the samarium ruthenium silicide SmRuSi [P4/nmm] was studied in DFT (r2SCAN), where its elastic constant (C11) equals 209 GPa, its elastic constant (C12) equals 70.6 GPa, its elastic constant (C13) equals 61.6 GPa, its elastic constant (C33) equals 111 GPa, its elastic constant (C44) equals 36.6 GPa and its elastic constant (C66) equals 107 GPa.